{"compound": "the aqueous cleavage of the Si-Ge bond of SiH3-GeH3 (a cluster model of SiGe) by HF2⁻", "system": "3 further explicit waters, etchant at 1 mol/L, associative path", "method": "PBE0-D3(BJ)/SMD//B3LYP-D4", "remark": "this method missed its lab check", "G(reactant complex) − G(separated reactants) at 25 °C [kJ/mol]": 29.7, "first transition-state free energy referenced to the reactants at infinite separation (silicon–fluorine bond formation, 25 °C) [kJ/mol]": 61.5, "G(first intermediate, adduct) − G(separated reactants) at 25 °C [kJ/mol]": 54.8, "G(INT2) − G(separated reactants) at 25 °C (bond broken, new group on the center) [kJ/mol]": 74.6, "ΔG‡ of TS3 (step with 2 H transfers) with respect to the separated reactants at 25 °C [kJ/mol]": 84.6, "ΔG(separated reactants → product complex) at 25 °C [kJ/mol]": -37.7}
{"compound": "one Sn atom on suspended single-layer 1H-WS2 with two vertically aligned S vacancies, one per face", "method": "rev-vdW-DF2 on r²SCAN+rVV10 geometries", "remark": "not checked against measurements", "penetration barrier through the sheet from the landing site [eV]": 4.60}
{"compound": "Ru(EtCp)(dmpd) adsorbed on Ru(0001) precovered with 0.6 (EtCp) per nm²", "system": "1.59 nm² cell, dmpd: 2,4-dimethylpentadienyl", "method": "optB88-vdW//rev-vdW-DF2", "remark": "the same calculation in rev-vdW-DF2 missed its lab check on clean surfaces", "binding energy to the surface (negative if bound) [eV]": -1.34, "change in adsorbate binding energy from the clean surface (positive = weakened, negative = strengthened) [eV]": 0.15}
{"compound": "α-cristobalite SiO2(101) with 4.9 single silanols per nm²", "system": "Cl atom (in Cl2Si; bonded to Si; one of 2 alike) of the adsorbed product of the step O-Si(nPr)Cl2* + H → O-SiCl2* + C3H8 (earlier: Si(nPr)Cl3 binds at O-H and loses Cl as HCl), coverage 0.61 per nm²", "method": "r²SCAN on r²SCAN+rVV10 geometries", "remark": "the product may have lower forms", "ground-state partial charge on Cl from Bader analysis [e]": -0.72, "net Bader charge of the core-ionized chlorine atom, core-hole charge included [e]": 0.02, "Bader electrons gained by the adsorbate upon core-hole creation (overestimates the charge transfer)": 0.12, "difference between the highest and lowest initial-state Cl 2p3/2 shifts of like atoms [eV]": 0.14}